Computed values

According to r2SCAN+rVV10, praseodymium oxysulfide [P-3m1] (remark: 4f moments left out) has a magnetization M of 0.00 μB per atom. At the DFT (r2SCAN) level, Sc2V3O8 [C2/m] shows a magnetization M of 0.00 μB per atom.